DFT results

crystal  symmetry  case  theory  remark  E_surf [J m⁻²]
Pb₂CdSe₃ (10-10) surface  P-3m1, #164  d_slab = 7.3 Å  DFT-r2SCAN  -  0.39
GdFe2B2  I4/mmm  (100) surface, 5.4 Å film  DFT-PBEsol  -  2.83
Ag₂In₃ (100) surface  C2/m, #12  d_slab = 4.5 Å  rev-vdW-DF2  doubtful: it includes the strain energy of another functional's geometry  0.61
Zn₃In (001) surface  Cmcm, #63  d_slab = 8.4 Å  HSE12  doubtful: it includes the strain energy of another functional's geometry  0.58
KMnVF₆ (11-20) surface  P312, #149  d_slab = 8.2 Å  DFT-PBEsol  -  0.49
HfAgZn (10-10) surface  P-62m, #189  d_slab = 20.1 Å  BEEF-vdW  doubtful: it includes the strain energy of another functional's geometry  1.42
Sr₄PbSe₅ (100) surface  I4/m, #87  d_slab = 14.7 Å  DFT-HSE06  -  0.45
Ti2IrSi2  P4/mbm  (100) surface, 6.1 Å film  DFT-r2SCAN  -  2.33
Sc2Pt3Sn  P-3m1  (10-10) surface, 11.9 Å film  DFT-PBEsol  -  1.32
AgBi₂S₃F (010) surface  P2₁/m, #11  d_slab = 7.9 Å  r2SCAN+D4  doubtful: it includes the strain energy of another functional's geometry  0.48
Rh2Sn3  P63/mmc  (11-20) surface, 8.3 Å film  PET-MAD-S 1.6 (machine-learned potential)  -  1.17
Sr₃PbTe₄ (110) surface  P4/mmm, #123  d_slab = 16.4 Å  DFT-r2SCAN  -  0.30
ScBiSe3  P21/m  (100) surface, 13.0 Å film  DFT-PBEsol  -  0.58
Sr₂RhGa (11-20) surface  R3m, #160  d_slab = 8.6 Å  MACE-MPA-0 (machine-learned potential)  -  0.53
Na₂PtSe₂ (100) surface  Cmc2₁, #36  d_slab = 3.7 Å  DFT-r2SCAN  -  0.65
CsOsNO₃ (010) surface  Pnma, #62  d_slab = 7.3 Å  DFT-HSE06  -  0.09
perovskite CaNbO₃ (100) surface  -  d_slab = 8.5 Å  DFT-PBEsol  -  1.40
MnCo₄ (110) surface  I4/m, #87  d_slab = 3.9 Å  DFT-r2SCAN  -  2.42
SrVZnF₆ (11-20) surface  P312, #149  d_slab = 10.8 Å  r2SCAN+rVV10  doubtful: it includes the strain energy of another functional's geometry  0.80
Hg₃SeTe₂ (010) surface  Imm2, #44  d_slab = 6.8 Å  DFT (LDA)  doubtful: it includes the strain energy of another functional's geometry  0.33
YbMn₂Ge₂ (100) surface  I4/mmm, #139  d_slab = 7.8 Å  DFT-PBEsol  -  1.79
YPd₃Au₄ (100) surface  I4/mmm, #139  d_slab = 8.1 Å  DFT-HSE06  doubtful: it includes the strain energy of another functional's geometry  1.12
Cs₅AuAs₂ (11-20) surface  R-3m, #166  d_slab = 15.3 Å  DFT-HSE06  -  0.24
CaBe2Ge2-type CeNi₂As₂ (100) surface  -  d_slab = 4.2 Å  DFT-PBEsol  -  1.08